Simulation summary

A Zn atom (bonded to 4 O and 1 H; to 4 O without the defect; 2.01 Å from the defect) at interstitial H (charge -1; as H on metal; nearest metals Ga at 1.6 Å, Zn at 2.0 Å, Zn at 2.4 Å, Ga at 3.1 Å and Zn at 3.1 Å) in a-InGaZnO4 (cooling rate 3 K/ps) was studied in LAK on r2SCAN geometries (remark: such values missed their lab check; a learned potential made the glass; usually not the lowest form at this charge), where its ⁶⁷Zn NQCC (C_Q) equals -23.8 MHz.